{"compound": "zinc-blende GaAs", "space_group": "F-43m", "system": "O on As's site next to Se on As's site", "method": "HSE06 hybrid DFT", "remark": "the host may rearrange around O_As–Se_As(0)", "trap level Et − Ev (0/+2) [eV]": 0.47, "trap depth Ec − Et (0/+2) [eV]": 0.88}
{"compound": "ZrGe0.1Si0.9O4", "space_group": "No. 88", "system": "random-alloy phase", "method": "r2SCAN meta-GGA", "alloy formation energy relative to the end members [meV atom⁻¹]": 1.7, "alloy interaction parameter [eV per shared site]": 0.115, "crystallographic density Dx [g/cc]": 5.24, "volume in excess of the Vegard's law prediction [%]": 0.0}
{"compound": "CaCu5-type YCu5", "system": "(10-11)-oriented surface, top layer Cu, then Cu and Cu", "method": "r2SCAN meta-GGA", "workfunction [eV]": 4.26}
{"compound": "cubic Ga8As7P", "space_group": "No. 216", "system": "substitutional O impurity at the As site (O_{As}), 4a (0, 0, 0), allowed μi giving the lowest defect ΔHf", "method": "r2SCAN with HSE06 band edges", "remark": "further charges may be stable", "formation energy ΔEf with the Fermi level at the center of the bandgap [eV]": 2.37}